Task: estimate the DFT-r2SCAN result for Hf2K2O5 [Pnna, #52].
Answer: heat of formation -3.12 eV atom⁻¹

Task: estimate the r2SCAN+U result for NpCaNa2Br8 [P2/m, #10].
Answer: heat of formation -1.83 eV atom⁻¹

Q: What does DFT-r2SCAN give for Rh3TiGe2 [P63/mmc, #194]?
A: The heat of formation is -0.69 eV atom⁻¹.

Task: estimate the r2SCAN+rVV10 result for C6H6Cl2HgN2O [P-1, #2].
Answer: heat of formation -0.18 eV atom⁻¹

Q: What does DFT-r2SCAN give for HgCrTeO6 [C2/c]?
A: The heat of formation is -1.28 eV atom⁻¹.

Q: What does DFT-r2SCAN give for TiZrB4 [Immm, #71]?
A: The heat of formation is -1.04 eV atom⁻¹.

Q: What does r2SCAN+rVV10 give for TiNb2Te4Se2 [R3m]?
A: The heat of formation is -0.74 eV atom⁻¹.

Task: estimate the r2SCAN+rVV10 result for HgNpO8Te2 [C2/m, #12].
Answer: heat of formation -1.66 eV atom⁻¹

Q: What does r2SCAN+U give for BaSr2VF8 [P2/m]?
A: The heat of formation is -3.85 eV atom⁻¹.

Q: What does r2SCAN+rVV10 give for AuRh2Ba8 [C2/m, #12]?
A: The heat of formation is -0.26 eV atom⁻¹.

Task: estimate the r2SCAN+rVV10 result for AuAg3Te2 [Ibam, #72].
Answer: heat of formation 0.00 eV atom⁻¹

Q: What does DFT-r2SCAN give for AlGa2La [Ama2, #40]?
A: The heat of formation is -0.60 eV atom⁻¹.

Q: What does DFT-r2SCAN give for ZnPt3Ca2 [R-3m, #166]?
A: The heat of formation is -0.98 eV atom⁻¹.

Task: estimate the DFT-r2SCAN result for PdCaBa2O6 [Fm-3m, #225].
Answer: heat of formation -2.01 eV atom⁻¹

Task: estimate the DFT-r2SCAN result for AgPd6Fe2 [C2/m, #12].
Answer: heat of formation -0.12 eV atom⁻¹

Q: What does r2SCAN+rVV10 give for CsPbInSe3 [Cmcm]?
A: The heat of formation is -0.94 eV atom⁻¹.

Q: What does DFT-r2SCAN give for La2Pt6GeB [I4mm]?
A: The heat of formation is -0.96 eV atom⁻¹.

Q: What does DFT-r2SCAN give for Au2AgNiBa8 [P2/m, #10]?
A: The heat of formation is -0.30 eV atom⁻¹.

Q: What does DFT-r2SCAN give for InSr5Ge2 [I4/mcm, #140]?
A: The heat of formation is -0.61 eV atom⁻¹.

Q: What does DFT-r2SCAN give for La3MgRh8 [R3m]?
A: The heat of formation is -0.60 eV atom⁻¹.

Q: What does DFT-r2SCAN give for Cu5Pt4Ni4 [I4/m, #87]?
A: The heat of formation is -0.09 eV atom⁻¹.

Task: estimate the r2SCAN+rVV10 result for CdYbBaSb2 [Cmc21, #36].
Answer: heat of formation -1.05 eV atom⁻¹

Q: What does DFT-r2SCAN give for CaNi2Pd [R-3m]?
A: The heat of formation is -0.27 eV atom⁻¹.

Q: What does DFT-r2SCAN give for NaLi2C2O6 [P-1, #2]?
A: The heat of formation is -1.73 eV atom⁻¹.